Computed values

bare Cu(111), reaction Mo(MeCp)(CO)2(NO) → C8H6MoNO3* + H* (by C-H scission; Mo(MeCp)(CO)2(NO) = dicarbonyl(methylcyclopentadienyl)(nitrosyl)molybdenum), 0.88 nm² cell
functional: RPBE//r2SCAN+rVV10
remark: r2SCAN+rVV10 missed its lab check on barriers; a lower path may exist
E<sub>TS</sub> − E<sub>IS</sub>, with the adsorbed state as initial state (IS): 1.73 eV
TS energy relative to separated reactants: 2.92 eV

the aqueous oxidation of the Ge-Ge bond of Ge(OH)3-GeH3 (a cluster model of germanium) by H2O2, 3 further explicit waters, etchant at 1 mol/L, multistep oxidation
functional: r2SCAN-D4/SMD//B3LYP-D4
remark: this method missed its lab check
Gibbs energy change ΔG for forming the prereaction complex from the separated reactants at 25 °C: 14.8 kJ mol⁻¹
relative Gibbs energy of the intermediate adduct (25 °C, separated reactants taken as zero): 63.9 kJ mol⁻¹
G(TS2) − G(separated reactants) at 25 °C (TS2: Ge–O formation, Ge–Ge and O–O cleavage): 74.8 kJ mol⁻¹
G(product complex) − G(separated reactants) at 25 °C: -347.8 kJ mol⁻¹

the gas-phase reaction ZrCp2Cl2 → ZrCpCl2 + Cp
functional: rev-vdW-DF2//PBE0-D3(BJ)
remark: not checked against measurements
molar reaction enthalpy at 298 K: 360.0 kJ mol⁻¹

an O vacancy in amorphous In-Ga-Zn oxide (In:Ga:Zn = 1:2:1), 171-atom sample no. 4
functional: HSE06 (relaxed in HSE06) + transition-state theory with r2SCAN prefactors
remark: a learned potential made the glass; not checked against measurements; corrected for the glass's own relaxation
log10 of the effective defect diffusivity in cm²/s at 100 °C, Fermi level at the conduction band minimum, including trapping at charge 0: -27.0
log10 of the effective defect diffusivity in cm²/s at 200 °C, Fermi level at the conduction band minimum, including trapping at charge 0: -21.7
log10 of the effective defect diffusivity in cm²/s at 300 °C, Fermi level at the conduction band minimum, including trapping at charge 0: -18.1
log10 of the effective defect diffusivity in cm²/s at 400 °C, Fermi level at the conduction band minimum, including trapping at charge 0: -15.6